| compound | case | functional | remark | Fermi level, counted upwards from the conduction band minimum, at which the ion takes two electrons and parts into a neutral O vacancy and a distant ion (charge +1) [eV] |
|---|---|---|---|---|
| F on O's site in amorphous In-Ga-Zn oxide (In:Ga:Zn = 1:3:6) | at an O site originally bonded to Zn at 1.97 Å, Zn at 1.97 Å, Zn at 1.98 Å, Zn at 2.07 Å | DD-PBE0 | a learned potential made the glass; not checked against measurements; one site in one model | 0.10 |
| chlorine incorporated in place of oxygen in an amorphous oxide of In, Ga and Zn in the atomic ratio 1:1:2 | mean value over the sites | HSE06 (relaxed in HSE06) | a learned potential made the glass; not checked against measurements; the sites that gave a value needn't be typical | 0.31 |
| substitutional Cl on the O site in amorphous In-Ga-O (In:Ga = 3:1) | in place of an O atom that had two Ga neighbors at 1.84 and 1.88 Å and one In neighbor at 2.18 Å | HISS | a learned potential made the glass; not checked against measurements; one site in one model | 0.17 |
| substitutional Cl on the O site in amorphous In-Zn-O (In:Zn = 1:3) | O site, d(O–Zn) = 1.92, 1.96, 1.99, 2.02 Å in the pristine structure | r²SCAN | a learned potential made the glass; not checked against measurements; one site in one model | 1.27 |
| Cl occupying the oxygen site in a-InGaZnO$_{4}$ cooled from the melt at 3 K/ps | mean value over the sites | HISS | a learned potential made the glass; not checked against measurements; some of the neutral vacancies are shallow in r2SCAN, and may ionise in a larger cell | 0.23 |
| Cl on O's site in amorphous Ga-Zn oxide (Ga:Zn = 1:5) | at an O site originally bonded to Ga at 1.82 Å, Ga at 1.84 Å, Zn at 1.98 Å | HISS | a learned potential made the glass; not checked against measurements; one site in one model | -0.36 |
| F on O's site in amorphous In-Ga-Zn oxide (In:Ga:Zn = 3:1:2) | at an O site originally bonded to In at 2.09 Å, In at 2.10 Å, In at 2.15 Å | HISS | a learned potential made the glass; not checked against measurements; one site in one model | 0.50 |
| fluorine incorporated in place of oxygen in an amorphous oxide of In, Ga and Zn in the atomic ratio 2:1:1 | fourfold O site in the pristine host, with Zn at 1.97 Å and In at 2.16, 2.18 and 2.26 Å | HISS | a learned potential made the glass; not checked against measurements; one site in one model | 0.52 |